Computed values

PBEsol+DMFT run on ScHfIrCo (110) (F4̄3m, no. 216), d_slab = 4.5 Å finished: theoretical energy band gap = 0.00 eV